Calculated properties

thallium manganese fluoride [Pm-3m], uniaxial [001] strain of -1% / GGA-PBEsol (remark: doubtful) / hole mass (harmonic mean over directions) 2.842 m_e
ZrScGa4 [P6/mmm] / PET-OMAD-S (machine-learned potential) / bulk modulus 95 GPa
Ti5ZnCd2 [I4/mmm] / PET-OMAD-S (machine-learned potential) / bulk modulus 102 GPa
Pb2SnSiSb4 [I-4] / GGA-PBEsol / volume 27.4 Å³ per atom
Fe3B [Pnma], +0.5% uniaxial strain along [001] / MACE-MPA-0 (machine-learned potential) / volume 9.8 Å³ per atom
Ti2NbN3 [Immm], -3% biaxial strain in the (010) plane / r²SCAN / density of states within about 0.2 eV of the Fermi level 0.406 states/eV per atom / energy relative to the unstrained cell 46.31 meV/atom / mean in-plane stress, positive in tension -26.19 GPa
cassiterite (tin dioxide), biaxially strained by -1.5% in the (100) plane / r²SCAN / calculated band gap 1.92 eV [observed: unstrained SnO2 (rutile, P42/mnm): band gap 3.7 eV (0 K)]
TiCo2NiAl2 [Amm2] / PET-OMat-S (machine-learned potential) / bulk modulus 158 GPa
Pt2Ni2AgRu3 [I4mm] / r²SCAN / density of states within about 0.4 eV of the Fermi level 1.490 states/eV per atom
Pt4P2O9 [Pnma] / r²SCAN (remark: without LO-TO splitting) / highest zone-center phonon frequency 1184 cm⁻¹
Ti4InSnC2 [P-6m2] / WC (remark: doubtful: it includes the strain energy of another functional's geometry) / formation energy -0.80 eV per atom
C10H8N2 [P2_1/c], uniaxially strained by +3% along [001], zero transverse strain / RS-DDH / calculated band gap 5.88 eV
VMo6Cr [Cmmm] / GGA-PBEsol / density of states within about 0.2 eV of the Fermi level 0.615 states/eV per atom / shear modulus (Hill average) 121.5 GPa / Young's modulus (Hill average) 316.9 GPa / Poisson's ratio (Hill average) 0.304 / longitudinal speed of sound in a polycrystal 6.676 km/s / transverse speed of sound in a polycrystal 3.543 km/s
LaAlTeSe [Pm] / HSE / calculated band gap 0.72 eV
WMoPt2 [Cmmm] / EAM (force field) (remark: without LO-TO splitting) / highest zone-center phonon frequency 177 cm⁻¹
HgCoC4N4Se4 [I-4], biaxially strained by +1.6% in the (001) plane / r²SCAN (remark: doubtful: it relaxed to a cell whose proportions differ from the given one's by over 8%) / mean electron effective mass 5.50 electron masses